At the DFT (r2SCAN) level, the (10-10) surface of Ca3AuSn3Ge2 [P-62m] (6.5 Å film) shows a mean distance to the nearest neighbour of 2.887 Å, a distance between the film's outermost nuclei of 5.014 Å and a shortest distance between two atoms of 2.735 Å.
At the DFT (LDA) level, a neutral Ba vacancy in Ba₂Pd₃AgIn₄ [#21] (30-atom cell, from the pure elements) (remark: doubtful: it includes the strain energy of another functional's geometry) shows a defect formation energy of 3.76 eV.